Simulation summary

- S3 Te1 Zn4 (Pm): r²SCAN+rVV10 energy of formation -0.8 eV per atom
- Ga2 Mg1 Se2 Te2 (C2): LDA calculated band gap 1.4 eV
- AlB2-type MnB2, +1.12% shear strain between [0001] and [11-20]: r²SCAN (remark: doubtful: the result may have an error that comes from the set-up or the analysis) largest spin moment on one atom 2.989 μB [expt.: unstrained MnB2 (P6/mmm): ordered moment = 2.6 μB (for Mn, 77 K)]
- In2 Ni1 Sc3 (P4/mmm): HSE06 density of states within about 0.2 eV of the Fermi level 0.439 states/eV per atom, spin polarisation near the Fermi level 20.38 %, largest spin moment on one atom 0.463 μB
- Co3 Ni1 Si8 (Pm-3m): optB88-vdW calculated band gap 0.0 eV
- Ca1 F6 Na1 Rb2 (Fm-3m), at 12 GPa: PBEsol (remark: doubtful: a missing or small moment may come from starting with too little spin, or none) density of states within about 0.2 eV of the Fermi level 1.716 states/eV per atom
- Cd2 K2 Sn1 Te4 (C2/m): r²SCAN (remark: doubtful) hole mass (harmonic mean over directions) 0.625 m_e
- Ba1 Ge1 N2 (P4/nmm): r²SCAN density 6.388 g/cm³, mean distance to the nearest neighbour 2.125 Å, lattice constant a 3.927 Å, lattice constant c 8.024 Å, mean distance from the Ge site to its first shell of neighbours 1.809 Å
- LaRh2B2N (I4/mmm): r²SCAN energy of formation -1.1 eV per atom
- Al2 Si1 Te1 (I-42d): HSE06 calculated smallest direct gap 1.607 eV
- TaNbBi2 (Pmm2), -2% biaxial strain in the (010) plane: HISS calculated band gap 0.0 eV
- As1 F1 S3 Se2 (P1): HISS calculated band gap 1.9 eV
- Rb2K3NaO2Te (Pmm2): SevenNet-0 (machine-learned potential) energy of formation -1.1 eV per atom
- Ir7 Rh2 (P-31m): PBEsol bulk modulus 368 GPa
- O2 Se1 (Pmc21): DD-r²SCANH calculated band gap 6.4 eV
- Ca1 Ge1 Zn3 (I4mm): PBEsol lowest optical phonon at the zone centre (negative if imaginary) 81.98 cm⁻¹, resistivity from phonons at 300 K (in the basal plane) 12.71 μΩ cm, resistivity from phonons at 300 K (along c) 11.86 μΩ cm, electron-phonon coupling constant λ 0.344, electrons' mean free path at 300 K 12.35 nm